Computed values

| Crystal | Symmetry | Case | Theory | Remark | Result |
|---|---|---|---|---|---|
| MgMnPdPt | I-4m2 | - | r²SCAN | - | platinum electric field gradient (V$_{zz}$) 12.2 ×10²¹ V/m²; (V$_{xx}$ − V$_{yy}$)/V$_{zz}$ at the Pt site 0.00 |
| tetragonal FeMn$_2$Rh$_9$ | P4/mmm | - | r2SCAN+SOC | - | m$_{orb}$(Mn) for M ∥ c 0.020 μB; m$_{orb}$(Fe) for M ∥ c 0.057 μB; Mn orbital magnetic moment (spin quantization axis along [110]) 0.023 μB; Fe orbital magnetic moment (spin quantization axis along [110]) 0.062 μB |
| monoclinic FeGa$_2$O$_{12}$P$_3$ | C2 | evaluated at temperature T = 300 K | r2SCAN+U | - | lattice heat conductivity 3.5 W m⁻¹ K⁻¹; k$_L$ (no isotope scattering) 3.5 W m⁻¹ K⁻¹; κ$_{ph}$ with boundary scattering for 100 nm grains 2.5 W m⁻¹ K⁻¹; thermal diffusivity due to phonons 1.7 mm²/s; heat-capacity-weighted anharmonic linewidth (% of frequency) 2.0 |
| Ba2Y2O5 | C2/m | Cl on O's site, site 2a at 0 0 0, in the growth that favours it most | r2SCAN with HSE06 band edges | further charges may be stable | defect formation energy with E$_F$ halfway between the VBM and CBM 0.68 eV |
| monoclinic Ba$_4$NPd | C2/m | - | r2SCAN+rVV10 | - | density of states at the Fermi level 0.46 per eV per atom |
| rhombohedral ordered Ba$_{0.8}$Ca$_{0.2}$Te | R-3m | - | r2SCAN+rVV10 and r2SCAN | - | hole effective mass including the polaron correction 0.82 m0 |
| orthorhombic AuGeTe | Pca2$_1$ | - | r²SCAN | - | gold electric field gradient (V$_{zz}$) 4.04 ×10²¹ V/m²; (V$_{xx}$ − V$_{yy}$)/V$_{zz}$ at the Au site 0.79; magnitude of C$_Q$(Au) 53.4 MHz; highest Au NQR frequency 29.4 MHz |
| hexagonal CoPd$_3$ | P6$_3$/mmc | - | r²SCAN | - | cobalt electric field gradient (V$_{zz}$) 0.56 ×10²¹ V/m²; (V$_{xx}$ − V$_{yy}$)/V$_{zz}$ at the Co site 0.59; magnitude of C$_Q$(Co) 5.69 MHz; highest Co NQR frequency 1.18 MHz; palladium electric field gradient (V$_{zz}$) 1.16 ×10²¹ V/m²; (V$_{xx}$ − V$_{yy}$)/V$_{zz}$ at the Pd site 0.77 |
| rhombohedral CsK$_2$P$_2$Pt$_3$ | R-3m | - | r2SCAN+rVV10 | - | daylight transmission at 10 nm thickness 50 % |
| theta-Al$_2$O$_3$ | - | V$_{O}$–Si$_{Al}$ pair | r²SCAN | some electrons of Si_Al–v_O(-4) may be the host's own; Si_Al–v_O(-4) may not be converged | (−1/−4) CTL above the VBM 5.61 eV |
| C | Fd-3m | P on C's site next to P on C's site | r²SCAN | P_C–P_C(0) is lower with its parts further apart | pair binding energy ((P$_{C}$–P$_{C}$)$^{0}$ from P$_{C}^{0}$ + P$_{C}^{0}$, positive means attraction) -0.40 eV |
| trigonal IMnO$_6$Rb | P312 | - | r2SCAN+SOC | - | m$_L$(Mn) with the spin axis along [0.03 0 1] -0.015 μB; m$_L$(Mn) with the spin axis along [1 0 −0.02] -0.014 μB |
| Co2TiGa | Fm-3m | - | r2SCAN+SOC | - | magnetic anisotropy constant K -0.61 MJ/m³; magnetocrystalline anisotropy energy -0.093 meV per magnetic atom |
| orthorhombic Cu$_2$CdGeS$_4$(010) deposited on rhombohedral Bi$_2$Te$_3$(0001) | - | - | r2SCAN+rVV10 with HSE06 band edges | - | hole barrier from Cu$_2$CdGeS$_4$ into Bi$_2$Te$_3$ -0.45 eV; electron barrier from Bi$_2$Te$_3$ into Cu$_2$CdGeS$_4$ 1.16 eV |
| P21/c MoO2(10-1) on R-3m GeSb2Te4(0001) | - | - | r2SCAN+rVV10 with HSE06 band edges | this method failed a lab check: a barrier's change between two metals on one substrate | n-type Schottky barrier height 0.31 eV; p-type Schottky barrier height -0.19 eV |
| A-La$_2$O$_3$ | - | point defect Ir$_{La}$ | r2SCAN with HSE06 band edges | - | (−1/−2) CTL above the VBM 3.14 eV; (−1/−2) CTL below the CBM 2.15 eV |